Computed values

monoclinic HfO2 (P21/c), interstitial Cu, charge +2, spin 1/2, about Ci symmetry, nucleus: Hf with 7 O at 2.04 to 2.23 Å and 1 Cu at 2.55 Å, 2.55 Å from the atom with the most spin, mean of 2 alike
functional: PBEsol on HSE06 geometries
remark: hardly checked against measurements for such a metal; the isotropic part lacks core polarization
isotropic component of the ¹⁷⁷Hf hyperfine tensor: -5.37 MHz
¹⁷⁷Hf dipolar HFC A_dip (A∥ = A_iso + 2A_dip): -0.24 MHz

isolated neutral S–W atom pair, lowest-energy state found, classical scattering from the repulsive branch, as a function of c.m. collision energy
functional: scalar-relativistic CCSD(T)
remark: not checked against measurements; less sure, as one determinant describes the pair poorly
momentum-transfer cross section at 100 eV: 4.04 Å²
momentum-transfer cross section at 300 eV: 2.51 Å²
momentum-transfer cross section at 1000 eV: 1.33 Å²

aqueous In(OH)F(H₂O)-OIn(OH)₂(H₂O) + H₃PO₄ reaction (In–O cleavage, In₂O₃ cluster model), 3 extra explicit H2O, [etchant] = 1 M, incoming ligand coordinates to the metal first
functional: r²SCAN-D4/SMD//B3LYP-D4
remark: this method missed its lab check; includes the metal's uptake of water; the metal may hold too few waters; forms with a further bridge, which can be much lower, were left out
G(reactant complex) − G(separated reactants) at 25 °C: -94.7 kJ mol⁻¹
free energy of the In–O bond-forming transition state TS1 relative to the isolated reactants at 25 °C: -84.2 kJ mol⁻¹
Gibbs free energy of the intermediate (bond intact, new non-water ligand on the metal) relative to the separated reactants at 25 °C: -125.9 kJ mol⁻¹
ΔG of TS2 vs. separated reactants (In–O cleavage, 25 °C): -83.3 kJ mol⁻¹
ΔG(separated reactants → product complex) at 25 °C: -91.6 kJ mol⁻¹

aqueous In-N scission with HF₂⁻ as the etching species (In(OH)F(H₂O)-NHIn(OH)₂(H₂O) cluster for InN), 3 extra explicit H2O, [etchant] = 1 M, incoming ligand coordinates to the metal first
functional: ωB97M-V/SMD//B3LYP-D4
remark: this method missed its lab check; the change with temperature is unreliable; the metal has fewer neighbors than in many solids, so may react far more easily than its film; the metal may hold too few waters; ωB97M-V's barriers on metals are below measured ones; forms with a further bridge, which can be much lower, were left out
Gibbs energy of activation at 80 °C taken as the largest increase from the reactants or any preceding minimum: 71.7 kJ mol⁻¹
log10 of the pseudo-first-order Eyring rate constant per bond in s⁻¹ at 80 °C and 1 mol/L etchant: 2.3

aqueous Ge-O scission with H₂O₂ as the etching species (no O-O cleavage, GeCl₂(OH)-OGeH₃ cluster for GeO₂), explicit solvation by 3 further H2O, 1 mol dm⁻³ etchant, by an associative mechanism
functional: LC-ωPBE-D3(BJ)/SMD//B3LYP-D4
remark: this method missed its lab check
G(reactant complex) − G(separated reactants) at 25 °C: 21.7 kJ mol⁻¹
free energy of intermediate 1 (adduct) at 25 °C with respect to the separated reactants: 45.3 kJ mol⁻¹
G_rel of intermediate 2 (adduct, 25 °C, reference: reactants at infinite separation): 46.6 kJ mol⁻¹
TS3 free energy vs. free reactants (Ge-O bond rupture, 25 °C): 62.2 kJ mol⁻¹
ΔG(separated reactants → product complex) at 25 °C: 39.3 kJ mol⁻¹

the reaction MoF* + H* → Mo* + HF* on Si-terminated Mo5Si3(110)
functional: harmonic transition-state theory on RPBE//rev-vdW-DF2
remark: the saddle is only one stage's, and another may be higher; DFT didn't follow the whole path; the saddle is mainly another motion than the bond's breaking
log10 of the forward rate constant in s⁻¹ at 200 °C, per site at unit coverages: -9.6
log10 of the forward rate constant in s⁻¹ at 300 °C, per site at unit coverages: -5.3
log10 of the forward rate constant in s⁻¹ at 400 °C, per site at unit coverages: -2.3
log10 of the reverse rate constant in s⁻¹ at 300 °C, per site at unit coverages: 12.9

c-boron nitride, point defect Hᵢ, charge +1, Cs symmetry, atom: the defect's H, with 1 N and 1 B as neighbours
functional: DFT (r2SCAN)
∠N–H–B: 131 degrees
d(H···N) to the closest acceptor that N–H points towards: 1.73 Å
N···N separation in the N–H···N contact with the nearest acceptor that the bond faces: 2.73 Å
∠N–H···N (nearest acceptor faced by N–H): 173 degrees

the gas-phase dissociative ionization e⁻ + BH3(AsH3) → BH2(AsH3)⁺ + H + 2 e⁻
functional: PBE0-D3(BJ)//ωB97X-D3(BJ)
remark: not checked against measurements
thermodynamic threshold energy at 0 K: 10.55 eV